r²SCAN gives Y2Ni2Cu3 (space group C2/m, no. 12) a R(450 nm) of 55 %, a R(550 nm) of 58 %, a R(633 nm) of 59 % and a R(650 nm) of 59 %. r²SCAN+rVV10 gives C13H13N5S (space group P-1, no. 2) a Vzz(S) of 21.3 ×10²¹ V/m², an asymmetry parameter of the electric field gradient at S of 0.03, a magnitude of the S quadrupole coupling constant of 35.7 MHz and a highest S NQR frequency of 17.9 MHz. r²SCAN gives Mg5AgZn2 (space group I4/mcm, no. 140) a R(450 nm) of 85 %, a R(550 nm) of 86 %, a R(633 nm) of 86 % and a R(650 nm) of 87 %. r²SCAN gives V5Cr4Al (space group P4/mmm) a resistivity–mean free path product along the worst axis of 105 ×10⁻¹⁶ Ω m². r²SCAN gives Sc3Pd (space group Immm) a partial DOS of Sc 3d states at EF per eV and Sc atom of 1.07 and a partial DOS of Pd 4d states at EF per eV and Pd atom of 0.18. r²SCAN shifted to the HSE06 gap predicts that Ag5SbS4Cl2 (space group Amm2) has an index of refraction along a at a wavelength of 589 nm of 2.83, an index of refraction for b-polarized light (589 nm) of 2.93 and a refractive index along the c axis at 589 nm of 2.85. HSE06 predicts that Ba4Te3S (space group Pmmm, no. 47) has a calculated energy band gap of 2.27 eV. r²SCAN gives KHg2RhF8 (space group P2/m) an electron band mass of 0.73 mₑ.